Calculated properties

* (11-20)-oriented InAl₂BSb₄ surface (space group R3m, no. 160), 4.2-Å-thick slab: r2SCAN (remark: doubtful: it includes the strain energy of another functional's geometry) γ_surf 0.36 J/m^2
* Zn2SeTe (space group Pmn21), (100) surface, 8.3 Å film: PBE (remark: doubtful: it includes the strain energy of another functional's geometry) γ_surf 0.18 J/m^2
* (110)-oriented palladium surface (space group Fm-3m, no. 225), 7.0-Å-thick slab: PBEsol (remark: doubtful: it includes the strain energy of another functional's geometry) γ_surf 1.95 J/m^2; vs experiment: Pd (fcc, Fm-3m): mean surface energy 2.1 J/m²
* (001)-oriented W₂MoSi₆ surface (space group C222, no. 21), 13.3-Å-thick slab: PBEsol (remark: doubtful: it includes the strain energy of another functional's geometry) γ_surf 2.28 J/m^2
* (110)-oriented IrNiGeSi surface (space group Pmm2, no. 25), 6.8-Å-thick slab: r2SCAN+rVV10 (remark: doubtful: it includes the strain energy of another functional's geometry) γ_surf 1.30 J/m^2
* (010)-oriented Li₄AlTaO₆ surface (space group Amm2, no. 38), 15.5-Å-thick slab: vdW-DF-C09 (remark: doubtful: it includes the strain energy of another functional's geometry) γ_surf 0.79 J/m^2
* LaH3 (space group Fm-3m), (110) surface, 7.8 Å film: PBEsol γ_surf 0.84 J/m^2
* AlNO4 (space group I-4), (100) surface, 4.6 Å film: PBE γ_surf -0.82 J/m^2
* (111)-oriented antifluorite dirhodium phosphide surface, 9.5-Å-thick slab: PBE (remark: doubtful: it includes the strain energy of another functional's geometry) γ_surf 1.48 J/m^2
* MgCd2ZnS4 (space group P3m1), (11-20) surface, 8.0 Å film: PW91 (remark: doubtful: it includes the strain energy of another functional's geometry) γ_surf 0.39 J/m^2
* (010)-oriented HfTiCSi surface (space group Pmc2₁, no. 26), 4.8-Å-thick slab: r2SCAN (remark: doubtful: it includes the strain energy of another functional's geometry) γ_surf 2.14 J/m^2
* (100)-oriented Sr₂ZrTiO₆ surface (space group I4/m, no. 87), 5.6-Å-thick slab: rigid-ion Morse (force field) γ_surf 1.52 J/m^2
* (001)-oriented hafnium diselenide surface (space group P2₁/c, no. 14), 13.2-Å-thick slab: r2SCAN γ_surf 0.66 J/m^2
* (11-20)-oriented ordered Ga₀.₅Al₀.₅N surface (space group P3m1, no. 156), 7.9-Å-thick slab: PET-OMat-S (machine-learned potential) γ_surf 1.95 J/m^2
* hcp Co (space group P63/mmc), (10-10) surface, 13.0 Å film: PBE γ_surf 2.28 J/m^2; vs experiment: Co (β (HCP), P63/mmc): mean surface energy 2.1 J/m²
* (010)-oriented Ga₂AlAs₃ surface (space group Imm2, no. 44), 6.1-Å-thick slab: PET-OMAD-S (machine-learned potential) γ_surf 0.65 J/m^2
* (100)-oriented ordered Ta₀.₅Nb₀.₅N surface (space group Imm2, no. 44), 7.3-Å-thick slab: PET-OMAD-S (machine-learned potential) γ_surf 2.97 J/m^2
* zinc-blende CdSe (space group F-43m), (110) surface, 10.9 Å film: r2SCAN γ_surf 0.37 J/m^2
* (11-20)-oriented In₂Ga₃As₄Sb surface (space group R3m, no. 160), 6.3-Å-thick slab: LDA (remark: doubtful: it includes the strain energy of another functional's geometry) γ_surf 0.68 J/m^2
* (110)-oriented body-centered cubic niobium surface, 9.2-Å-thick slab: EAM (force field) γ_surf 2.04 J/m^2; vs experiment: Nb (Im-3m): mean surface energy 2.1 J/m² (high temperature, near melting point)
* (11-20)-oriented ordered Sc₀.₅Ga₀.₅N surface (space group P3m1, no. 156), 5.1-Å-thick slab: PBE γ_surf 1.44 J/m^2
* (010)-oriented ordered SnS₁.₅Te₀.₅ surface (space group Imm2, no. 44), 8.0-Å-thick slab: PET-MAD-S 1.6 (machine-learned potential) γ_surf 0.24 J/m^2
* CoPdSi2 (space group P21), (001) surface, 13.8 Å film: PET-OMat-S (machine-learned potential) γ_surf 1.06 J/m^2
* (100)-oriented TaNi₃ surface (space group Pmmn, no. 59), 8.5-Å-thick slab: PBEsol (remark: doubtful: it includes the strain energy of another functional's geometry) γ_surf 2.82 J/m^2